First-principles data

DFT-r2SCAN run on fcc Pt finished: electronic density of states near the Fermi level (within about 0.2 eV) = 1.771 states/eV per atom, average vF = 4.286 10⁵ m/s, Hill shear modulus = 52.61 GPa, VRH Young's modulus = 148.3 GPa, C11 = 333.1 GPa, C12 = 244.3 GPa; vs experiment: shear modulus = 64.2 GPa (pure, drawn), Young's modulus = 171 GPa (face-centered cubic), C11 = 347 GPa (fcc), C12 = 251 GPa (fcc)
DFT-HSE06 run on SrAuAs (space group P6̄m2, no. 187), (0001) biaxial strain, ε = -2.4% finished: electronic density of states near the Fermi level (within about 0.2 eV) = 0.208 states/eV per atom, average vF = 4.398 10⁵ m/s, energy difference ΔE with respect to the unstrained lattice = 18.73 meV atom⁻¹, half-trace of the in-plane stress tensor (compression negative) = -5.175 GPa
DFT-HSE06 run on Nb3P4 (space group Immm) finished: min. optical phonon freq. at Γ (imag. as negative) = -209.1 cm-1
PET-OMAD-S (machine-learned potential) run on CaCoGe (space group P4/nmm, no. 129), pressurized to 6 GPa finished: Hill shear modulus = 47.02 GPa, VRH Young's modulus = 121.1 GPa, C11 = 176.1 GPa, C12 = 67.96 GPa, C13 = 71.65 GPa, C33 = 106.6 GPa
HSEsol run on Zr₃AlN (space group Cmcm, no. 63), (010) biaxial strain, ε = +0.8% finished: theoretical E_gap = 0.00 eV
optPBE-vdW run on Cu4ZnHgSn2Se6Te2 (space group Cm) finished: formation energy per atom = -0.27 eV per atom
MACE-MPA-0 (machine-learned potential) run on InAl₃BAs₅ (space group Cm, no. 8) finished: B0 = 73 GPa
AM05 run on RbMgNaTe2 (space group I-4m2) finished: mean atomic volume = 35.3 Å³ per atom
DFT-HSE06 run on WRu3FeSi5 (space group P4mm) finished: mean atomic volume = 12.1 Å³ per atom
DFT-HSE06 run on BaPbMnO₄ (space group I4mm, no. 107) finished: theoretical E_gap = 1.18 eV
r2SCAN+D3(BJ) run on C₂H₈N₄O₃ (space group P2₁/c, no. 14), pressurized to 0.5 GPa finished: me* = 2.90 m₀
DFT-PBEsol run on ZrTaW₂C₄ (space group C2/m, no. 12), pressurized to 1.5 GPa finished: mean atomic volume = 10.9 Å³ per atom